{"formula": "NbGa3B2", "sg": "Pmm2, no. 25", "xc": "r2SCAN", "formation energy [eV/atom]": -0.32}
{"formula": "NiGaMoO4", "sg": "Imma, no. 74", "xc": "r2SCAN+U", "formation energy [eV/atom]": -1.84}